Computed values

At the DFT-PBEsol level, CaMgS2 [Pmmn] shows a volume of 21.0 Å³/atom.
According to DFT-PBEsol, Rb2KTa2NbO9 [P3m1] has a volume of 13.0 Å³/atom.
At the rVV10 level, NbTiS2Se2 [C2/m] shows a volume of 21.0 Å³/atom.
At the MACE-MPA-0 (machine-learned potential) level, InGa2AlPN3 [Cm] shows a volume of 14.4 Å³/atom.
At the r²SCAN+SOC level, Sc3Rh2In3 [P-62m] shows a volume of 19.7 Å³/atom.
At the DFT-r2SCAN level, Ti6MnP2 [P-62m] shows a volume of 14.7 Å³/atom.
At the DFT-r2SCAN level, Ni6Cu3Sn2Sb [P-3m1] shows a volume of 13.0 Å³/atom.
According to r²SCAN+D3(BJ), hafnium tritelluride [P-1] has a volume of 29.1 Å³/atom.
At the HSE06+D3 level, In2TeS [R3m] shows a volume of 31.6 Å³/atom.
At the DFT-r2SCAN level, TiHf5Zr3 [P-62m] shows a volume of 21.8 Å³/atom.
At the GAM level, MoIrAl [Imma] shows a volume of 14.7 Å³/atom.
At the DFT-r2SCAN level, Hf3Zr3In8 [Amm2] shows a volume of 23.5 Å³/atom.